Compound, Space group, System, Method, N(E) within ~0.2 eV of EF [states/eV per atom]
Ga5Mg (110) surface, "C2/m, no. 12", 14.7 Å thick, DFT-PBEsol, 0.379